Calculated properties

Calculations on a neutral As vacancy (site 1 of 4) in Ga5PAs4 in Cm (30-atom cell) with DFT (PBEsol) (remark: doubtful) yield a net spin moment of the cell of 0.231 μB and a largest spin moment on one atom of 0.026 μB.

With DFT (PBE), we obtain for the B27 FeB (001) surface (4.0 Å thin film) a density of states within about 0.2 eV of the Fermi level of 0.369 states/eV per atom, a spin polarisation near the Fermi level of -43.45 % and a largest spin moment on one atom of 2.348 μB.

With DFT (PBE), we obtain for trigonal GeSiCSn in #156 (remark: doubtful: it includes the strain energy of another functional's geometry) a formation energy of 0.4 eV per atom.

With DFT (PBE), we obtain for the (111) surface of NiTi2 in Fm-3m (10.1 Å film) a work function of 2.9 eV.

Calculations on Zn4TeSe3 in P-43m with Stillinger-Weber (force field) yield a bulk modulus of 72 GPa.

With r2SCAN+D4, we obtain for a neutral vacant In site (site 4 of 4) in triclinic In$_4$AsPO$_{10}$ in #1 (32-atom cell, μ$_i$ = μ$_i$(pure element)) a formation energy of 5.6 eV.

Calculations on Ni substituting for Cu in AgCuS in Cmcm (1 in 8) with DFT-LDA (remark: doubtful) yield a net spin moment of the cell of 0.000 μB and a largest spin moment on one atom of 0.000 μB.

With r2SCAN meta-GGA, we obtain for Sc2InAl2N5 in R-3m a theoretical widest gap near the Fermi level of 1.814 eV and a theoretical gap between filled and empty levels of 1.814 eV.

Calculations on the (11-20) surface of MnZnS2 in P3m1 (5.8 Å film) with DFT-LDA (remark: not the ground state) yield an electron affinity of 4.4 eV.

Calculations on L10 TiAl with DFT-LDA yield a density of states within about 0.2 eV of the Fermi level of 0.870 states/eV per atom and a mean Fermi velocity of 3.834 10⁵ m/s.

With GFN1-xTB (tight binding), we obtain for trigonal GaAlAs$_2$ in #156 a volume of 23 Å³ per atom.

With r2SCAN meta-GGA, we obtain for Cl substituting for O (site 1 of 2) in Cs3TaO8 in I-42m (1 in 16) a mean distance from the doped site to its nearest neighbour of 2.449 Å and a change in volume per atom of 10.05 %.